Computed values

When $\mathrm{Zn_{In}}$ (site 5 of 5) in trigonal AlIn$_5$N$_4$P$_2$ (space group P3m1) (5% Zn) is calculated with GAM, the near-Fermi-level density of states (DOS, window half-width ≈ 0.4 eV) is 0.093 states/eV per atom.
When orthorhombic Rh$_4$ScSn$_7$ (space group Imma) (middle pair) is calculated with r²SCAN, the near-Fermi-level density of states (DOS, window half-width ≈ 0.4 eV) is 0.415 states/eV per atom and the defect–defect interaction energy (negative if attractive) is 0.301 eV.
When $\mathrm{Ge_{Ti}}$ in L12 Rh$_3$Ti (1 in 8) is calculated with r²SCAN, the near-Fermi-level density of states (DOS, window half-width ≈ 0.4 eV) is 0.798 states/eV per atom.
We ran r2SCAN+rVV10 on $\mathrm{Na_{Ta}}$ in γ′-Co$_3$Ta (1 in 8) and found that its near-Fermi-level density of states (DOS, window half-width ≈ 0.4 eV) is 0.997 states/eV per atom.
We ran r²SCAN on $\mathrm{Cd_{Zn}}$ (site 3 of 5) in orthorhombic Ca$_2$InZn$_7$ (space group C222) (1 in 21) and found that its near-Fermi-level density of states (DOS, window half-width ≈ 0.4 eV) is 0.401 states/eV per atom.
When neutral $\mathrm{B_{i}}$ in trigonal BLa$_2$Pd$_6$ (space group P$\bar{3}$m1) (27-atom cell) is calculated with HISS, the near-Fermi-level density of states (DOS, window half-width ≈ 0.4 eV) is 0.190 states/eV per atom.
When rhombohedral Bi$_2$IrLiO$_6$ (space group R3) is calculated with PBEsol, the near-Fermi-level density of states (DOS, window half-width ≈ 0.4 eV) is 0.469 states/eV per atom.
We ran r²SCAN on a neutral vanadium-on-Ta antisite (14-fold site) in hexagonal Ta$_4$V$_3$ (space group P6/mmm) (28-atom cell) and found that its near-Fermi-level density of states (DOS, window half-width ≈ 0.4 eV) is 0.998 states/eV per atom.
We ran LDA on neutral $\mathrm{Se_{S}}$ (site 1 of 2) in monoclinic AgS$_2$SeY$_4$ (space group P2/m) (32-atom cell) and found that its near-Fermi-level density of states (DOS, window half-width ≈ 0.4 eV) is 0.538 states/eV per atom.
We ran HSE06 on a neutral As vacancy (site 1 of 2) in Y8GeAs4S3 (space group R-3m) (32-atom cell) and found that its near-Fermi-level density of states (DOS, window half-width ≈ 0.4 eV) is 0.256 states/eV per atom.
We ran HISS on neutral $\mathrm{v_{Te}}$ in rhombohedral Ag$_3$BaTe$_3$ (space group R$\bar{3}$) (28-atom cell) and found that its near-Fermi-level density of states (DOS, window half-width ≈ 0.4 eV) is 0.380 states/eV per atom.
We ran PBEsol on a neutral Fe-on-Pd antisite (next to 4 Fe, 3 Ni, 3 Pd and 2 Pt) in Fe3PtPd3Ni5 (space group Pm) (24-atom cell) and found that its near-Fermi-level density of states (DOS, window half-width ≈ 0.4 eV) is 0.880 states/eV per atom, its spin polarization around the Fermi energy is -56.62 %, its net spin magnetic moment per cell is 29.57 μ_B and its maximum local spin moment is 3.030 μ_B.